| formula | case | functional | result |
|---|---|---|---|
| product complex of the gas-phase ligand exchange Hf(N(CH3)2)3Cp + AlH3 → HfH(N(CH3)2)2Cp + AlH2(N(CH3)2) | singlet | ωB97X-D3(BJ) | Hf-N distance (bond that the reaction breaks) 2.36 Å; Hf-N Mayer bond order (bond that the reaction breaks) 0.45; Al-H distance (bond that the reaction breaks) 4.23 Å; Al-H Mayer bond order (bond that the reaction breaks) 0.00; Hf-H distance (bond that the reaction forms) 1.87 Å; Hf-H Mayer bond order (bond that the reaction forms) 0.97 |
| gaseous Hf(NiPr2)(OMe)3⁺ | doublet, cation of: (diisopropylamido)trimethoxohafnium | ωB97X-D3(BJ) | Hf-N distance 2.258 Å; Hf-O distance (center to ligand) 1.900 Å; smallest N-Hf-O angle 104 degrees; largest N-Hf-O angle 106 degrees; smallest O-Hf-O angle 112 degrees; largest O-Hf-O angle 115 degrees |
| product complex of the gas-phase protolysis Hf(N(CH3)2)3Cp + HCOOH → Hf(N(CH3)2)2(HCOO)Cp + HN(CH3)2 | singlet | ωB97X-D3(BJ) | Hf-N distance (bond that the reaction breaks) 2.54 Å; Hf-N Mayer bond order (bond that the reaction breaks) 0.29; H-O distance (bond that the reaction breaks) 2.28 Å; H-O Mayer bond order (bond that the reaction breaks) 0.00; Hf-O distance (bond that the reaction forms) 2.28 Å; Hf-O Mayer bond order (bond that the reaction forms) 0.91 |
| gas-phase protolysis Hf(N(CH3)2)4 + (CH3)3CNH2 → Hf((CH3)3CNH)(N(CH3)2)3 + HN(CH3)2 | - | ωB97X-D3(BJ) | Hf-N distance (reacting bond in the first reactant) 2.05 Å; Hf-N Mayer bond order (reacting bond in the first reactant) 1.04; Hirshfeld charge on the Hf in the first reactant 0.70 e; H-N distance (reacting bond in the second reactant) 1.02 Å; H-N Mayer bond order (reacting bond in the second reactant) 0.99 |